First-principles data

Q: What does r2SCAN on r2SCAN+rVV10 geometries give for an O atom (in C6H15O3Ti; bonded to H and Ti, and to Hf of the surface) of the adsorbed product of the step O-Ti(OiPr)3* + H2O → O-Ti(OH)(OiPr)2* + iPrOH (earlier: Ti(OiPr)4 binds at O-H and loses OiPr as iPrOH) on surface-hydroxylated m-HfO2(-111) (2.3 OH_t and 2.3 OH_br per nm²) (coverage 0.76 per nm²) (remark: the product may have lower forms)?
A: The Bader atomic charge q(O) in the electronic ground state is -1.26 e, the Bader charge on core-ionised O, counting the hole's positive charge is -0.81 e and the core-hole-induced increase in the adsorbate's Bader electron count (overestimates CT) is 0.23.

Task: estimate the r2SCAN on r2SCAN+rVV10 geometries result for an O atom (bonded to C, and to Ta of the surface; O-C 1.20 Å, O-surface Ta 2.28 Å; one of 2 alike) of intact adsorbed W(CO)6 on bare cubic TaN(100), distorted (coverage 0.65 per nm²) (remark: the thin slab distorts; the surface is metastable, as it has a lower form; a lower magnetic state wasn't used).
Answer: Bader atomic charge q(O) in the electronic ground state -1.25 e, Bader charge on core-ionised O, counting the hole's positive charge -0.79 e and core-hole-induced increase in the adsorbate's Bader electron count (overestimates CT) 0.82

Q: What does r2SCAN give for a Te atom occupying an O lattice site in m-ZrO2 (charge +2, on the O site with 3 Zr at 2.05 to 2.16 Å, atom: O with 3 Zr at 2.14 to 2.30 Å and 1 Te at 2.20 Å, 2.2 Å from the defect)?
A: The ground-state q_Bader(O) is -1.28 e and the Bader charge difference Δq of O (defective minus pristine crystal) is 0.02 e.

Q: What does r2SCAN give for Ta on Hf's site next to interstitial O in HfZrO4 [Pc] (polar orthorhombic phase, Hf and Zr in alternate (001) planes, charge -1)?
A: The net Bader charge of one oxygen atom located 1.0 Å from the centre of the defect is -1.22 e, the net Bader charge of one oxygen atom located 1.9 Å from the centre of the defect is -1.25 e, the average Bader charge of 2 O atoms 2.0 Å from the defect center is -1.29 e, the net Bader charge of one oxygen atom located 2.2 Å from the centre of the defect is -1.31 e, the net Bader charge of one zirconium atom located 2.5 Å from the centre of the defect is 2.64 e and the net Bader charge of one zirconium atom located 2.7 Å from the centre of the defect is 2.67 e.

Task: estimate the r2SCAN result for a complex of a Zn atom occupying an In lattice site and a Zn atom occupying an In lattice site in c-In2O3 (charge 0, on the In site with 6 O at 2.13 to 2.23 Å, atom: O with 1 O at 1.52 Å, 1 Zn at 2.06 Å and 2 In at 2.43 to 2.45 Å, 2.1 Å from the defect).
Answer: ground-state q_Bader(O) -0.72 e and Bader charge difference Δq of O (defective minus pristine crystal) 0.57 e

Q: What does r2SCAN give for a complex of a Si atom occupying an Y lattice site and a Ca atom occupying an Y lattice site in cubic Y2O3 (charge 0, on the Y site with 6 O at 2.25 to 2.33 Å)?
A: The net Bader charge of one oxygen atom located 3.6 Å from the centre of the defect is -1.60 e, the net Bader charge of one oxygen atom located 3.8 Å from the centre of the defect is -1.42 e, the net Bader charge of one oxygen atom located 4.0 Å from the centre of the defect is -1.47 e, the net Bader charge of one yttrium atom located 4.0 Å from the centre of the defect is 2.20 e, the net Bader charge of one oxygen atom located 4.2 Å from the centre of the defect is -1.46 e and the net Bader charge of one yttrium atom located 4.6 Å from the centre of the defect is 2.19 e.

Q: What does r2SCAN give for an O atom (bonded to 3 Hf at 2.11 to 2.25 Å and 1 Ta at 2.23 Å; 3.8 Å from the defect's centre; 2.2 Å into the monoclinic HfO2(001) from the electrode's outer plane) at an O vacancy (2.1 Å into the monoclinic HfO2(001) from the electrode's outer plane) in a stack of TaC(001)/m-HfO2(001)/TaC(001) MIM structure (remark: one small model of the interface; the stack has a lower, rebuilt form; atoms move off their sites)?
A: The net atomic charge of O from Bader analysis of the ground state is -1.38 e and the electron accumulation on the atom upon its core ionization, counted over bands within approx. 1 eV of the Fermi level is 0.00.

Q: What does r2SCAN on r2SCAN+rVV10 geometries give for an O atom (bonded to C and Si, and to Mo of the surface; one of 2 alike) of intact adsorbed SiPh(OMe)3 on clean (110) surface of molybdenum (coverage 0.65 per nm²)?
A: The Bader atomic charge q(O) in the electronic ground state is -1.40 e, the Bader charge on core-ionised O, counting the hole's positive charge is -0.84 e and the core-hole-induced increase in the adsorbate's Bader electron count (overestimates CT) is 0.49.

Q: What does r2SCAN give for a complex of a F atom occupying an O lattice site and a B atom occupying a Mg lattice site in MgO (charge +2, atom: O with 1 B at 1.41 Å and 4 Mg at 2.19 to 2.24 Å, 1.4 Å from the defect)?
A: The ground-state q_Bader(O) is -1.66 e and the Bader charge difference Δq of O (defective minus pristine crystal) is 0.01 e.

Q: What does r2SCAN on r2SCAN+rVV10 geometries give for a surface O atom (bonded to H and 2 La; 0.1 Å above the adsorbate-free surface's top heavy atom) beside reacted HCOOH (split into CHO2 (on La) and H (on O)) on hydroxylated hexagonal La2O3(0001), with 10.0 OH per nm² (coverage 0.83 per nm²) (remark: one of several forms of this termination; the surface is metastable, as it has a lower form; other products may be lower; a little less sure, as it converged slowly)?
A: The Bader charge on core-ionised O, counting the hole's positive charge is -0.80 e.

Task: estimate the r2SCAN on r2SCAN+rVV10 geometries result for a surface O atom (bonded to N of the adsorbate; 2.6 Å above the adsorbate-free surface's top heavy atom) beside reacted NF3 (split into NO (with O from the slab, with no bond to the surface) and 3 × F (on Cu)) on clean Cu2O(111) slab (coverage 0.81 per nm²) (remark: another termination may be more stable; the surface is metastable, as it has a lower form; includes a rearrangement of the slab; other products may be lower; less sure, as electrons probably drifted into a level that the hole pulls down).
Answer: Bader charge on core-ionised O, counting the hole's positive charge -0.40 e

Task: estimate the r2SCAN on r2SCAN+rVV10 geometries result for a surface O atom (bonded to Si, and to Ge of the adsorbate; 0.3 Å below the adsorbate-free surface's top heavy atom; one of 2 alike) beside the adsorbed product of the step O-H* + O-GeH3* → (O)2GeH2* + H2 (earlier: Ge2H6 binds at O-H and loses GeH3 as GeH4; GeH3 = germyl) on amorphous SiO2 bearing 4.1 OH groups per square nanometer (coverage 0.69 per nm²) (remark: one small patch, and a learned potential made the glass; the surface is metastable, as it has a lower form; the product may have lower forms).
Answer: Bader atomic charge q(O) in the electronic ground state -1.46 e, Bader charge on core-ionised O, counting the hole's positive charge -0.82 e and initial-state ΔBE(O 1s) range across like atoms (max − min) 0.17 eV

Task: estimate the r2SCAN on r2SCAN+rVV10 geometries result for an O atom (in a molecule with no bond to the surface; bonded to H and O; accepting an H bond from O, donating an H bond to O) of intact adsorbed H2O2 on hydroxylated α-Al2O3(0001), with 15.3 bridging OH per nm² (coverage 0.73 per nm²) (remark: less sure, as electrons probably drifted into a level that the hole pulls down).
Answer: Bader charge on core-ionised O, counting the hole's positive charge -0.36 e and core-hole-induced increase in the adsorbate's Bader electron count (overestimates CT) 0.23

Task: estimate the r2SCAN result for a complex of a S atom occupying an O lattice site and a Mg atom occupying a Ga lattice site in β-Ga2O3 (charge +1, on the Ga site with 6 O at 1.94 to 2.07 Å and the O site with 3 Ga at 1.84 to 1.94 Å).
Answer: net Bader charge of one oxygen atom located 2.2 Å from the centre of the defect -1.35 e, net Bader charge of one oxygen atom located 2.3 Å from the centre of the defect -1.34 e, net Bader charge of one oxygen atom located 2.4 Å from the centre of the defect -1.35 e, net Bader charge of one oxygen atom located 2.5 Å from the centre of the defect -1.34 e, net Bader charge of one gallium atom located 2.6 Å from the centre of the defect 1.92 e and net Bader charge of one gallium atom located 2.9 Å from the centre of the defect 1.79 e

Q: What does r2SCAN give for a complex of a P atom occupying a Si lattice site and an Al atom occupying a Si lattice site in Si2N2O [No. 36] (charge 0)?
A: The net Bader charge of one oxygen atom located 0.5 Å from the centre of the defect is -1.58 e, the average Bader charge of 2 N atoms 2.5 Å from the defect center is -2.24 e, the net Bader charge of one nitrogen atom located 2.6 Å from the centre of the defect is -2.31 e, the net Bader charge of one nitrogen atom located 2.7 Å from the centre of the defect is -2.31 e, the net Bader charge of one nitrogen atom located 2.9 Å from the centre of the defect is -2.24 e and the net Bader charge of one nitrogen atom located 3.0 Å from the centre of the defect is -2.31 e.

Task: estimate the r2SCAN on r2SCAN+rVV10 geometries result for a surface O atom (bonded to H and 2 Zn; accepting an H bond from O; 0.2 Å above the adsorbate-free surface's top heavy atom) beside the adsorbed product of the step O-H* + In(NMe2)3 → O-In(NMe2)2* + HNMe2 on hydroxylated wurtzite ZnO(0001), with 5.6 bridging OH per nm² (coverage 0.92 per nm²) (remark: the slab has an unscreened polarization field; the product may have lower forms; less sure, as electrons probably drifted into a level that the hole pulls down).
Answer: Bader charge on core-ionised O, counting the hole's positive charge -0.81 e

Q: What does r2SCAN on r2SCAN+rVV10 geometries give for a surface O atom (bonded to H and Ge, and to Zr of the adsorbate; 0.1 Å above the adsorbate-free surface's top heavy atom) beside reacted ZrCl4 (split into Cl3HOZr (with OH from the slab, on O) and Cl (on Ge)) on (2×1)-reconstructed Ge(100) surface with one Ge–OH and one Ge–H per dimer, all Ge–OH on the same side of the row (coverage 0.78 per nm²) (remark: other products may be lower)?
A: The Bader atomic charge q(O) in the electronic ground state is -1.30 e and the Bader charge on core-ionised O, counting the hole's positive charge is -0.91 e.

Q: What does r2SCAN on r2SCAN+rVV10 geometries give for a surface O atom (bonded to H and In; accepting an H bond from O, donating an H bond to O; level with the adsorbate-free surface's top heavy atom) beside the adsorbed product of the step O-Si(OEt)3* + H2O → O-Si(OH)(OEt)2* + EtOH (earlier: Si(OEt)4 binds at O-H and loses OEt as EtOH) on amorphous InGaZnO4 bearing 6.9 OH groups per square nanometer (coverage 0.86 per nm²) (remark: one small patch, and a learned potential made the glass; the surface is metastable, as it has a lower form; the product may have lower forms)?
A: The Bader atomic charge q(O) in the electronic ground state is -1.31 e and the Bader charge on core-ionised O, counting the hole's positive charge is -0.81 e.

Q: What does r2SCAN give for TiO2 [No. 141] (anatase structure)?
A: The q_Bader(O), 3-fold Ti-coordinated site is -1.18 e and the q_Bader(Ti), 6-fold O-coordinated site is 2.36 e.

Task: estimate the r2SCAN result for Hf on Al's site next to a vacancy of O in rhombohedral LaAlO3 [R-3c] (charge +1) (remark: the vacancy's electrons may be shared out unevenly).
Answer: average Bader charge of 4 O atoms 2.2 Å from the defect center -1.45 e, net Bader charge of one aluminum atom located 2.8 Å from the centre of the defect 2.19 e, average Bader charge of 3 La atoms 2.9 Å from the defect center 2.05 e, net Bader charge of one oxygen atom located 3.0 Å from the centre of the defect -1.44 e, net Bader charge of one lanthanum atom located 3.0 Å from the centre of the defect 2.09 e and average Bader charge of 2 O atoms 3.3 Å from the defect center -1.57 e

Q: What does r2SCAN on r2SCAN+rVV10 geometries give for a surface O atom (bonded to 3 Ti, and to Si of the adsorbate; 0.1 Å above the adsorbate-free surface's top heavy atom) beside the adsorbed product of the step O-H* + SiH3(NiPr2) → O-SiH3* + HNiPr2 on TiN(111), with a full layer of O in the places of the next N, and H on one O in three (coverage 1.08 per nm²) (remark: an idealized termination; the product may have lower forms)?
A: The Bader atomic charge q(O) in the electronic ground state is -1.52 e and the Bader charge on core-ionised O, counting the hole's positive charge is -0.93 e.